Eu3Lu3O2N4 [P4/mmm, tetragonal] by r²SCAN (remark: the magnetic order is undecided) -> net magnetic moment μ 0.0 μ_B/atom
K2O [Fd-3m, cubic] by HSE -> calculated band gap 1.0 eV
K3BaFeO3 [Cmcm, orthorhombic] by r²SCAN -> calculated smallest valence-to-conduction band separation at the same k-point 1.34 eV
SrBe3O4 [P-62c, hexagonal] by an optimally tuned hybrid with spin-orbit coupling -> calculated band gap 7.2 eV